YCu₆Ga₆ (C2/m) | DFT (r2SCAN) | lattice parameter along the a axis: 9.861 Å | lattice parameter b: 8.607 Å | c-axis lattice parameter: 5.135 Å
CdHg₂Zn₂Te₅ (I4̄m2) | hybrid DFT (HSE06) | calculated VBM–CBM gap: 0.91 eV
Si₂GeSn (Imm2), Sb at the Sn position (Sb(Sn)), 1 out of 8 | DFT (r2SCAN) | density of states within about 0.4 eV of the Fermi energy: 0.182 states/eV per atom
BaSrPtSi (R3m) | hybrid DFT (HSE06) | calculated VBM–CBM gap: 0.00 eV